{"compound": "Hf in place of Al at the 180° domain wall on (11-20) in wurtzite AlN", "system": "the armchair inversion boundary, charge +1, one defect per 107 Å² of wall", "method": "r2SCAN+rVV10", "minimum Hf bond length at the lowest-energy domain-wall site [Å]": 2.00, "Bader charge of Hf at its most stable site at the domain wall [e]": 2.35, "shortest Hf bond length in the preferred domain [Å]": 2.02, "QTAIM (Bader) net charge of Hf in its favored domain [e]": 2.34}